Computed values

| Compound | System | Functional | Remark | Isotropic ⁶⁹Ga hyperfine coupling a [MHz] | Axial ⁶⁹Ga hyperfine coupling b (A∥ = a + 2b) [MHz] |
|---|---|---|---|---|---|
| GaN | As_N-Fe_Ga complex, charge -1, spin 2, about C1 symmetry, nucleus: Ga with 4 N at 1.90 to 1.96 Å, 3.27 Å from the atom with the most spin | PBEsol on HSE06 geometries | the isotropic part lacks core polarization | 12.1 | 0.79 |